First-principles data

BaAgSe2 [P4/nmm] was studied in r2SCAN+rVV10, where its DOS(E_F) equals 0.12 per eV per atom.

Ni3Rh2 [R-3m] was studied in r2SCAN, where its DOS(E_F) equals 0.95 per eV per atom.

Within r2SCAN, PdRuPuU [F4̄3m] is found to have a DOS(E_F) of 0.48 per eV per atom.

Within r2SCAN, Sm2PdGa12 [P4/nbm] is found to have a DOS(E_F) of 0.23 per eV per atom.

Within r2SCAN, Au₄Cu₂Y [I4/mmm] is found to have a DOS(E_F) of 0.46 per eV per atom.

Within r2SCAN, Co₂ZrY₂ [P4/mbm] is found to have a DOS(E_F) of 0.94 per eV per atom.

Al₂CuPd₄Y [R3̄m] was studied in r2SCAN, where its DOS(E_F) equals 0.49 per eV per atom.

CoCuS₄ [P2₁/c] was studied in r2SCAN, where its DOS(E_F) equals 0.33 per eV per atom.

Within r2SCAN, Ni₅As [Cmmm] is found to have a DOS(E_F) of 1.05 per eV per atom.

Within r2SCAN, SnNiNb₂ [P4/mmm] is found to have a DOS(E_F) of 0.84 per eV per atom.

Within r2SCAN, Rh₂Mn₄As₃ [Amm2] is found to have a DOS(E_F) of 0.38 per eV per atom.

TiMnAs [P-62m] was studied in r2SCAN, where its DOS(E_F) equals 0.52 per eV per atom.

AuScSb₂ [Cm] was studied in r2SCAN, where its DOS(E_F) equals 0.34 per eV per atom.

Cd₂BaLi₂Ge₂ [R3̄m] was studied in r2SCAN, where its DOS(E_F) equals 0.24 per eV per atom.

Within r2SCAN, Rh₅Mg₂ScP₂ [P4/mbm] is found to have a DOS(E_F) of 0.32 per eV per atom.

Within r2SCAN, Mo₃Np₂Si₄ [P2₁/c] is found to have a DOS(E_F) of 0.55 per eV per atom.